At the r2SCAN level, the recoil ejection of SiH from the surface of Si0.5Ge0.5(100)-(2×1), with one H on each dimer atom (kick 25° from the outward normal at a random open azimuth to the group SiH as a whole, which has 3 Si-Ge bonds to the surface and whose Si lies 1.47 Å below the highest atom, 1.22 nm² cell at 0 K) shows a mean length of its Si-Ge bonds to the surface (before the kick) of 2.40 Å, a Si-H bond length within the group (before the kick) of 1.49 Å and a net charge of the group from Bader analysis before the impulse of 0.30 e.